Computed values

formula; symmetry; case; functional; result
1T-Te₂Ti; P3̄m1; -; rVV10; lowest zone-centre optic mode frequency (negative when imaginary) 95.19 1/cm
rhombohedral Al₄In₃Sb₇; R3m; -; DFT-r2SCAN; "lowest zone-centre optic mode frequency (negative when imaginary) 24.62 1/cm; lattice thermal conductivity (κ_xx + κ_yy + κ_zz)/3 at 300 K 15.50 W/mK; lattice thermal conductivity perpendicular to the c axis at 300 K 18.07 W/mK; κ_L along the c axis at 300 K 10.34 W/mK; mean phonon thermal conductivity κ_ph at 300 K, excluding phonon-isotope scattering 15.70 W/mK"
rhombohedral Ga₂In₃P₄Sb; R3m; biaxially strained by +0.8% in the (0001) plane; PET-OMAD-S (machine-learned potential); lowest zone-centre optic mode frequency (negative when imaginary) 28.68 1/cm
Li2TlAsI6; R-3; -1% uniaxial strain along [0001]; DFT-r2SCAN; "lowest zone-centre optic mode frequency (negative when imaginary) 31.39 1/cm; mean clamped-ion dielectric constant 5.333; isotropically averaged refractive index n(λ → ∞) 2.309"
tetragonal Cu₂SrTe₂; I4/mmm; -2.4% axial strain in the [100] direction; DFT-HSE06; lowest zone-centre optic mode frequency (negative when imaginary) 51.57 1/cm
trigonal Al₃As₂In₃Sb₄; P3m1; -; SevenNet-l3i5 (machine-learned potential); lowest zone-centre optic mode frequency (negative when imaginary) 21.57 1/cm
triclinic BF₄H₃O; P1̄; -; rVV10; lowest zone-centre optic mode frequency (negative when imaginary) 73.45 1/cm
trigonal HfS₂Te₂Zr; P3̄m1; -; rVV10; lowest zone-centre optic mode frequency (negative when imaginary) 25.57 1/cm
Ga2Si4O11; P-1; -; r²SCAN+D3(BJ); lowest zone-centre optic mode frequency (negative when imaginary) -144.9 1/cm
trigonal BiFO; P3m1; -; HSE06+D3; lowest zone-centre optic mode frequency (negative when imaginary) 95.01 1/cm
monoclinic Al₂AsIn₂PSb₂; Cm; -0.5% axial strain in the [100] direction; DFT-r2SCAN; lowest zone-centre optic mode frequency (negative when imaginary) 38.98 1/cm
rhombohedral NbO₆Pb₂Sc; R3̄; -; DFT-HSE06; lowest zone-centre optic mode frequency (negative when imaginary) -83.36 1/cm
tetragonal AlFe₂Si; P4/mmm; -3.6% (100) biaxial strain, out-of-plane dimension fixed; DFT-PBEsol; lowest zone-centre optic mode frequency (negative when imaginary) 250.1 1/cm
triclinic As₄NbO₄Ta₃; P1; -; DFT-PBEsol; lowest zone-centre optic mode frequency (negative when imaginary) 88.66 1/cm
trigonal AgGa₂Ni₂; P3̄m1; -; DFT-PBEsol; lowest zone-centre optic mode frequency (negative when imaginary) 109.2 1/cm
tetragonal Cr₅Ta₃; P4/mmm; -; DFT-HSE06; lowest zone-centre optic mode frequency (negative when imaginary) 49.14 1/cm